{"formula": "W (110), bare", "case": "pyrrole adsorbed, 1.13 nm² cell", "xc": "r²SCAN+rVV10", "molecular adsorption energy (negative if bound) [eV]": -2.74}
{"formula": "disordered RuO2 layer on Ru(0001), with 3.8 OH per nm² (a model of ruthenium's native oxide)", "case": "tetrakis(dimethylamido)hafnium adsorbed on a full inhibitor layer of (dimethylamino)trimethylsilane (bound by SiMe3(NMe2) + H* → SiC3H9* + C2H7N; 2.5 per nm²), 1.57 nm² cell", "xc": "optB88-vdW//r²SCAN+rVV10", "remark": "not checked against measurements; its electronic state is in doubt; one patch of a glass that a learned potential made", "molecular adsorption energy (negative if bound) [eV]": -0.92}